Calculated properties

With r²SCAN, we obtain for a triply Si-backbonded Si dangling-bond defect with additional F close to where Al2O3 meets the (001) face of silicon (at a depth of 0.9 Å in Si, measured from interface 1 between its upper (001) face and Al2O3) (remark: one site in one model; the site was built around H, so may be tight; a lower structure may be missing; the passivant also bonds to other atoms; not checked against measurements) a passivation energy relative to F2 molecules (negative if exothermic) with the Fermi level at Si midgap of -4.55 eV and a reaction energy for passivation by HF with release of 1/2 H2 (EF at Si mid-gap, negative = exothermic) of -1.73 eV.

With r²SCAN, we obtain for a Ga-site vacancy in zinc blende GaAs (net spin moment: 2 μB for charge -1, 1 μB for charge -2) (remark: such energies were too low in their lab check) a vertical emission energy for radiative electron capture at charge state -1 of 0.48 eV, an optical ionization energy (vertical) for electron detrapping from charge -2 of 0.66 eV, a classical (Franck-Condon) emission energy for radiative hole capture at charge -2 of 0.30 eV and a vertical absorption energy for exciting a valence band electron to the defect at charge -1 of 0.48 eV.

With optB86b-vdW, we obtain for a 3-layer stack of GaS in AbbA BccB CbbC stacking (anion positions in capital letters, lowest atomic plane first) (remark: not checked against measurements) a vertical distance between the adjacent surface atomic planes of layers 1 and 2, counted from the bottom of 3.120 Å and a vertical distance between the adjacent surface atomic planes of layers 2 and 3, counted from the bottom of 3.150 Å.

With LAK on r2SCAN geometries, we obtain for heavily doped InGaZnO4 (R3m) in which 3.1×10²¹ hafnium atoms per cm³ replace 25% of the gallium atoms (crystal with separate Ga and Zn layers, neutral dopants in a periodic supercell, undoped r2SCAN lattice parameters, without SOC) (remark: the same calculation in HSE06 missed its lab check) an optical effective mass along the c axis (undoped host, rigid bands, same electron concentration) of 0.960 mₑ and an optical effective mass perpendicular to the c axis (undoped host, rigid bands, same electron concentration) of 0.555 mₑ.

With PBEsol ΔSCF on HSE06 geometries, we obtain for an O atom (bonded to 2 Si at 1.61 to 1.65 Å with an angle of 149°; 3.4 Å from the defect's centre; 0.6 Å into the amorphous SiO2 from the interface) at a Si dangling bond (backed by three Si, a centre of the Pb family) (charge -1; 0.9 Å into the Si from the interface) in a stack of SiO2/Si(001) stack (structure 2) (remark: atoms' shifts narrowly missed their lab check; one small model of the interface) a ΔEB(O 1s) referenced to the average line position inside the a-SiO2 layer without the defect of -1.60 eV, an initial-state contribution to the O 1s core-level shift relative to the mean line position inside defect-free amorphous SiO2 of -0.48 eV and a total minus initial-state O 1s BE shift, both measured from the mean line inside the amorphous SiO2 with the defect absent of -1.12 eV.

Calculations on an In atom (bonded to 6 O; 3.87 Å from the defect) at an O vacancy holding one H (charge -1; as H on metal; the missing O was bonded to 2 In and 1 Ga; nearest metals Ga at 1.5 Å, In at 1.7 Å, In at 2.3 Å, Ga at 3.8 Å and In at 3.9 Å) in amorphous In-Ga-Zn-O (In:Ga:Zn = 2:1:1) with r²SCAN (remark: not checked against measurements; a learned potential made the glass; metals trap two of the electrons, and in HSE06 such forms are almost never as stable as charge +1; without the cell's charged background, about 0.2 eV higher per unit of positive charge; with the core hole its sign may differ) yield an initial-state indium 1s core-electron binding energy minus its mean value in the film without defects of 0.09 eV and an initial-state indium 1s core-electron binding energy minus that of the same atom without the defect of -0.10 eV.

Calculations on a H interstitial in tetragonal HfSiO4 in I4_1/amd (charge 0, spin 1/2, about C2 symmetry, nucleus: O with 1 Si at 1.64 Å and 2 Hf at 2.12 to 2.29 Å, 1.92 Å from the atom with the most spin, mean of 2 alike) with r2SCAN on HSE06 geometries (remark: this charge is never the stable one) yield a ¹⁷O quadrupole coupling constant of -2.50 MHz and a ∫(ρ↑ − ρ↓) dV over the atom's Voronoi cell of 0.115 electrons.

With r2SCAN+rVV10, we obtain for a rearranged form of amorphous InGaZnO4 with OH, after adsorbing 5.2 HF per nm² (1.16 nm² cell) (remark: a rebuilt layer, which a real surface needn't reach; one patch of a glass that a learned potential made) a mean QTAIM (Bader) atomic charge of added F bonded to 1 Ga of -0.77 e and a mean F-Ga bond length for added F bonded to 1 Ga of 1.821 Å.